Calculated properties

Si(100)-(2×1) slab with one OH at the same end of every dimer in a row and one H at the opposite end, C atom (in C3H7O; bonded to H, O and 2 C) of reacted acetone (turned into C3H7O (with H from the slab, on Si)), adsorbed at a surface density of 0.85 × 10¹⁴ per cm² by r2SCAN ΔSCF on r2SCAN+rVV10 geometries (remark: other products may be lower) => core-level C 1s binding energy (from the vacuum level of the adsorbate-free surface, calibrated to one measured line) 290.64 eV
amorphous Si2N2O, reaction Si-N + HF → Si-F + H-N of one molecule with one Si-N bond, at one 1.75 Å bond picked as typical, with the attacked Si bonded to 1 O and 3 N, and the leaving N to 3 Si at angles of 87° and 134° to the bond, at the transition state by r2SCAN+rVV10 (remark: a learned potential made the glass; other bonds change too; the highest of 3 saddles) => Bader charge of the attacked Si 3.12 e, Bader charge of the leaving N -2.16 e, Bader charge of the molecule's F -0.80 e, Bader charge of the transferred H 0.61 e
hydroxylated (0001) surface of α-Al₂O₃ with a bridging OH density of 15.3 nm⁻², reaction O-AlMe2* + H2O → O-AlMe(OH)* + CH4 (co-reactant's ligand exchange; following O-H* + AlMe3 → O-AlMe2* + CH4; the grafted Al is bonded to one O and one OH of the surface), 1.37 nm² slab cell by transition-state theory on ωB97M-V//r2SCAN+rVV10 (remark: r2SCAN+rVV10 missed its lab check on barriers) => log10 of the rate of crossing the barrier in s⁻¹ (from the gas at 1 Torr, per free site, 100 °C) 2.0, log10 of the rate of crossing the barrier in s⁻¹ (from the gas at 1 Torr, per free site, 200 °C) 1.8, log10 of the rate of crossing the barrier in s⁻¹ (from the gas at 1 Torr, per free site, 300 °C) 1.8, log10 of the rate of crossing the barrier in s⁻¹ (from the gas at 1 Torr, per free site, 400 °C) 1.8, log10 of the rate constant of crossing the barrier in s⁻¹ (from the adsorbed state, 100 °C) 4.3, log10 of the rate constant of crossing the barrier in s⁻¹ (from the adsorbed state, 200 °C) 5.8
near-interfacial V_O defect with one H atom added, a-HfO₂ on a-SiO₂, z = 0.3 Å into amorphous HfO₂, with z = 0 at interface 1 by HSE (remark: one site in one model; not checked against measurements) => binding energy (positive if bound) relative to a free H atom (charge +1 before and after) 4.03 eV, binding energy (positive if bound) relative to a free H atom (charge 0 before and after) 1.66 eV